amorphous SiO2 with 4.1 OH per nm², C atom (in a molecule with no bond to the surface; bonded to 2 H, N and C) of intact adsorbed BuNH2, coverage 0.69 per nm² by r²SCAN ΔSCF on r²SCAN+rVV10 geometries (remark: its lab check passed, but had no case like this; one small patch, and a learned potential made the glass; the surface is metastable, as it has a lower form) => C 1s binding energy (referenced to the vacuum level of the adsorbate-free surface, calibrated to one measured line) 291.36 eV